CF₄ phase II | optB86b-vdW | lattice energy UL 32.7 kJ mol⁻¹